Compound, Case, Method, Remark, "Polymorph energy of the bulk from which the slab was cut, measured from the monoclinic (P21/c) bulk [meV per cation]"
free-standing (001) slab of polar orthorhombic (Pca21) HfO2 with 6 cation layers, "polar axis c, with 3 H2O taken up on each face per 26 Å² cell, faces named by its polarization as cut", one-shot HSE06 on r2SCAN+rVV10 orbitals and geometries, not checked against measurements, 71.9
"c-ZrO2 (110) slab in vacuum (Fm-3m, 7 cation layers)", "bare, held to its symmetry", r2SCAN+rVV10, not checked against measurements, 138.1
vacuum-separated Hf0.5Zr0.5O2 (110) slab containing 6 cation planes and constructed from the tetragonal structure (space group P42/nmc), "indexed on a 3.6 × 3.6 × 5.2 Å cell, Hf and Zr in alternate planes, with 2 H2O taken up on each face per 26 Å² cell", r2SCAN on r2SCAN+rVV10 geometries, not checked against measurements, 114.1